monoclinic HfO$_2$, chromium incorporated on the hafnium sublattice (Cr$_\text{Hf}$), total magnetic moment 3 μB for q = -1 and 4 μB for q = -2 by r²SCAN (remark: one vibration describes it poorly; the host also self-traps holes; from an extrapolated curve; such barriers missed their lab check, and real ones can be far lower) → classical capture barrier from the configuration-coordinate curves (hole capture at charge -2) 1.60 eV, Marcus capture barrier (hole capture at charge -2) 0.98 eV